According to DFT-r2SCAN, TlBi₂CuSe₄ (R3m) has a magnetization M of 0.0 μ_B/atom.
At the DFT-r2SCAN level, cesium tellurite (Cs₂TeO₃) (P321) shows a magnetization M of 0.0 μ_B/atom.
At the r2SCAN+rVV10 level, LiRaPt₂Al₂ (P6₃/mmc) shows a magnetization M of 0.0 μ_B/atom.
At the rev-vdW-DF2 level, AlTeI (Pmmn) shows a magnetization M of 0.0 μ_B/atom.
According to r2SCAN+rVV10, titanium oxydichloride (TiOCl₂) (C2/m) has a magnetization M of 0.0 μ_B/atom.
At the HSE06+D3 level, GaAl3As4 (P3m1) shows a magnetization M of 0.0 μ_B/atom.
According to DFT-r2SCAN, Rh₂Sb (Pnma) has a magnetization M of 0.0 μ_B/atom.
According to DFT-PBEsol, TaVO₅ (P4/nmm) has a magnetization M of 0.0 μ_B/atom.
At the r2SCAN+rVV10 level, BaSrPdHg (F4̄3m) shows a magnetization M of 0.0 μ_B/atom.
At the r2SCAN+rVV10 level, Hf₂N₂Po (P6₃/mmc) shows a magnetization M of 0.0 μ_B/atom.
At the DFT-r2SCAN level, RhGeAs (Pmn21) shows a magnetization M of 0.0 μ_B/atom.
According to DFT-r2SCAN, Na₃Sc₂(PO₄)₃ (R32) has a magnetization M of 0.0 μ_B/atom.
According to r2SCAN+rVV10, CsRbH₂ (P4/mmm) has a magnetization M of 0.0 μ_B/atom.
At the DFT-PBE level, CsTi2S4 (R-3m) shows a magnetization M of 0.0 μ_B/atom.
At the DFT-r2SCAN level, CaLu₂S₄ (Imma) shows a magnetization M of 0.0 μ_B/atom.
According to DFT-r2SCAN, Ba₂NiP (Amm2) has a magnetization M of 0.0 μ_B/atom.
According to DFT-r2SCAN, RbTl(IO₃)₂ (R3m) has a magnetization M of 0.0 μ_B/atom.
According to rev-vdW-DF2, LiSnOBr (P2₁/m) has a magnetization M of 0.0 μ_B/atom.
According to DFT-PBEsol, Pd2Pt3Ga (P63/mcm) has a magnetization M of 0.0 μ_B/atom.
According to DFT-r2SCAN, Nd₄Ni₂PbSb₃ (Pmm2) (remark: 4f moments left out) has a magnetization M of 0.0 μ_B/atom.
According to r2SCAN+rVV10, Cs₃As₂Cl₉ (R3m) has a magnetization M of 0.0 μ_B/atom.
According to DFT-r2SCAN, Th₃RuIr₂Sn₃ (P6̄2m) has a magnetization M of 0.0 μ_B/atom.
At the DFT-PBEsol level, ErNiGe2 (Cmcm) (remark: 4f moments left out) shows a magnetization M of 0.0 μ_B/atom.
At the r2SCAN+rVV10 level, NaYPo₂ (R3̄m) shows a magnetization M of 0.0 μ_B/atom.
According to HSE06+D3, In₂Ga₂Sn₅S₁₆ (P3̄m1) has a magnetization M of 0.0 μ_B/atom.
According to DFT-PBEsol, ThRu2SiP (I4mm) has a magnetization M of 0.0 μ_B/atom.
According to DFT-r2SCAN, ErNiB₄ (Pbam) (remark: 4f moments left out) has a magnetization M of 0.0 μ_B/atom.
At the r2SCAN+rVV10 level, GaAlAsI (Cmcm) shows a magnetization M of 0.0 μ_B/atom.
At the r2SCAN+rVV10 level, PbSiO₄ (Cmcm) shows a magnetization M of 0.0 μ_B/atom.
At the r2SCAN+rVV10 level, strontium trisulfide (SrS₃) (P4̄2₁m) shows a magnetization M of 0.0 μ_B/atom.
According to DFT-r2SCAN, ThRu₂As₂ (I4/mmm) has a magnetization M of 0.0 μ_B/atom.
At the DFT-r2SCAN level, calcium telluride (CaTe) (P6₃/mmc) shows a magnetization M of 0.0 μ_B/atom.